Computed values

Crystal; Symmetry; System; Method; Result
Pd2Ni2SiGe3; Pm; +3% biaxial strain in the (001) plane; r2SCAN; density of states within about 0.2 eV of the Fermi energy 0.259 states/eV per atom
Ru2Cl3Br3; Amm2; -; rVV10; density of states within about 0.2 eV of the Fermi energy 0.740 states/eV per atom
KCaCO3F; P-6m2; biaxial ε∥ = +2%, (0001) plane; r2SCAN; lattice strain Δd/d0 of the (0001) planes -0.878 %
SrAg2; Imma; under biaxial strain of +3% in the (001) plane, other dimensions fixed; PBE; "mean NN distance 3.057 Å; shortest Sr nearest-neighbour distance 3.420 Å; maximum first-shell Sr–neighbour separation r_max 4.351 Å"